First-principles data

When the reaction O-H* + Hf(NMe2)4 → O-Hf(NMe2)3* + HNMe2 (Hf(NMe2)4 = tetrakis(dimethylamido)hafnium) at a full inhibitor layer of methoxytrimethylsilane (bound by SiMe3(OMe) + H* → SiC3H9* + CH4O; 2.5 per nm²) on amorphous HfO₂ with 6.7 OH per 100 Å² of surface (1.19 nm² surface unit cell) is calculated with rev-vdW-DF2//r2SCAN+rVV10 (remark: not checked against measurements; a surface atom is drawn up, over an unknown barrier; one patch of a glass that a learned potential made; the top may be a constrained point on the way into the layer), the ΔE‡ relative to the separated reactants is 0.90 eV, the barrier height measured from the adsorbed state is 1.60 eV and the ΔETS = ETS(with inhibitor) − ETS(without inhibitor), best site on each surface is 2.57 eV.